Simulation summary

Compound	Space group	System	Theory	Remark	Result
monoclinic ZrO2	P21/c	Ir on Zr's site, net spin 0 μB at charge -1 and 1 μB at charge -2	HISS	a lower electronic state was found; one charge is never the lowest (negative U); one vibration describes it poorly; the host also self-traps holes; such values missed their lab check	0 K emission peak width (FWHM) for capture of a VBM hole by the -2 charge state 0.39 eV
cubic Y2O3	#206	Bi atom occupying an Y lattice site, Y site type: 6 × O at mean 2.28 Å, spin polarization 1 μB at q = -1 and 0 μB at q = -2, metastable minimum used for q = -2	r²SCAN	one charge is never the lowest (negative U); the host also self-traps holes; such values missed their lab check	0 K emission peak width (FWHM) for capture of a VBM hole by the -2 charge state 0.42 eV
beta-Si3N4	P63/m	P on Si's site next to a vacancy of N, on the N site with 3 Si neighbours at a mean 1.74 Å, net spin 0 μB at charge -2 and 1 μB at charge -3	DD-r2SCAN	a lower electronic state was found; it has rearranged away from the named sites; such values missed their lab check	luminescence band width at 0 K for capture of an electron by the defect with charge -2 0.52 eV; 0 K emission peak width (FWHM) for capture of a VBM hole by the -3 charge state 0.42 eV
monoclinic ZnGaInO4	#10	defect pair of antisite Zn on the Ga sublattice and a Ga vacancy, no cation disorder, net spin moment per supercell 1 μB in charge state -1 and 0 μB in charge state -2	HISS	one charge is never the lowest (negative U); the spin is unsure; the pair isn't bound at some charges; such values missed their lab check	0 K emission peak width (FWHM) for capture of a VBM hole by the -2 charge state 0.49 eV